Calculated properties

[HSE06] orthorhombic HfIrSi (Pnma, No. 62): cell volume per atom = 15.6 Å3/atom
[r2SCAN] Ag4InBi (F-43m): E_f = 0.06 eV per atom
[PET-OMat-S (machine-learned potential)] Ta5VAu2 (P-4m2): cell volume per atom = 17.4 Å3/atom
[HISS] S2SnZn, 2D form, two layers, parallel, S over a hollow: calculated energy band gap = 0.00 eV
[PBEsol] orthorhombic Al3CoCuNi (Pmmm, No. 47), 1 + 1 superlattice: average nearest-neighbor distance around Co (CN = 8) = 2.478 Å
[PBEsol] tetragonal NiPdSc2 (P4/mmm, No. 123), 3 + 3 superlattice: cell volume per atom = 16.4 Å3/atom
[SevenNet-l3i5 (machine-learned potential)] PdPtTe2 (P-3m1), 1 + 1 superlattice: arithmetic mean of the Voigt and Reuss shear moduli = 11.48 GPa, E_VRH = 33.17 GPa, highest Gamma-point phonon wavenumber of the calculated cell = 124.5 cm⁻¹, Poisson's ratio (Hill) = 0.445, speed of sound (longitudinal, polycrystalline) = 3.345 km/s, vt (polycrystal) = 1.053 km/s
[r2SCAN+SOC] Ta3Sb (Pm-3n) (remark: doubtful: it includes the strain energy of another functional's geometry): E_f = -0.16 eV per atom
[PBEsol] Al2SnBi2 (I4/mmm): reflectivity R(λ = 589 nm) = 81.63 %, refractive index at 589 nm = 1.846, extinction coefficient κ (λ = 589 nm) = 5.665, refractive index at 193 nm = 0.360, extinction coefficient κ (λ = 193 nm) = 2.055
[optB86b-vdW] orthorhombic Nb2Ti (Cmcm, No. 63): DOS within ~0.4 eV of EF = 1.495 states/eV per atom
[SevenNet-0 (machine-learned potential)] tetragonal ordered Sc0.5In0.5N (P-4m2, No. 115), 1 + 1 superlattice: bulk modulus B0 = 129 GPa
[BEEF-vdW] orthorhombic InPdV4 (Cmmm, No. 65) (remark: doubtful: it includes the strain energy of another functional's geometry): E_f = -0.06 eV per atom
[r2SCAN] tetragonal Ir2LuTi2 (I4/mmm, No. 139): E_f = -0.89 eV per atom
[HSE06] trigonal Ag2AlGaS4 (P3m1, No. 156), 2 + 2 superlattice: calculated energy band gap = 1.88 eV
[MACE-MPA-0 (machine-learned potential)] monoclinic C4CrHfTi2 (Cm, No. 8): θD from the mean sound velocity = 734.7 K
[Stillinger-Weber (force field)] tetragonal Cd4SSeTe2 (I-4, No. 82): bulk modulus B0 = 49 GPa
[PET-OMat-S (machine-learned potential)] orthorhombic HfLuMnNi2 (Pmmm, No. 47), 1 + 1 superlattice: arithmetic mean of the Voigt and Reuss shear moduli = 37.92 GPa, E_VRH = 101.8 GPa, Poisson's ratio (Hill) = 0.342, speed of sound (longitudinal, polycrystalline) = 3.846 km/s, vt (polycrystal) = 1.885 km/s, θD from the mean sound velocity = 248.3 K
[LDA] Rh2AlIn (Fm-3m), 1 + 1 superlattice: E_f = -0.69 eV per atom
[PBEsol] cubic PtSe2 (Pa-3, No. 205): E_f = -0.24 eV per atom
[LDA] monoclinic AsGeSe (C2/m, No. 12) (remark: doubtful: it includes the strain energy of another functional's geometry): E_f = -0.07 eV per atom
[vdW-DF3-opt1] cubic Cr4NbV (F-43m, No. 216), 1 + 1 superlattice: calculated energy band gap = 0.00 eV
[r2SCAN] C15 V2Zr (Fd-3m, No. 227): E_f = 0.08 eV per atom
[MS0] tetragonal CuMoTi (P4/nmm, No. 129): DOS within ~0.4 eV of EF = 0.522 states/eV per atom
[PBEsol] La2FeRuGe2 (P-4m2), 1 + 1 superlattice: bulk modulus B0 = 77 GPa